Calculated properties

Compound  Space group  Functional  Remark  Energy of mixing from ScInO3 and ScGaO3 in the R32 structure [meV/atom]
Sc2InGaO6  R3, no. 146  PBE  doubtful: it includes the strain energy of another functional's geometry  -1.624